DFT results

compound & space group & method & work of adhesion to Ni(001) by r2SCAN [J/m²] & wetting ratio with Ni(001) by r2SCAN \\
\hline
W$_6$RuC$_7$ & No. 194 & r²SCAN & 5.90 & 1.15 \\